Simulation summary

Compound	Symmetry	Theory	Result
Ba3Mn2ZrO9	P63/mmc	HSE06 hybrid DFT	maximum absolute site-projected moment within Mn spheres 2.62 μB
Tl$_2$VF$_4$	I4/mmm	HSE06 hybrid DFT	maximum absolute site-projected moment within V spheres 2.26 μB